| Formula | Method | Remark | Heat of reaction at 298 K (ΔH) [eV] |
|---|---|---|---|
| reaction Mo(CH2CHCH2)Cp(CO)2(g) + 4 HCHO(g) → Mo(s) + 4 C2H2(g) + 6 CO(g) + 5 H2(g) | ωB97M-V with measured sublimation enthalpies | this method missed its lab check | 8.66 |
| the reaction RuOF4(g) + SiH(CH3)3(g) → Ru(s) + SiF4(g) + CO(g) + 2 H2(g) + 2 CH3(g) | CCSD(T) with measured sublimation enthalpies | - | -5.78 |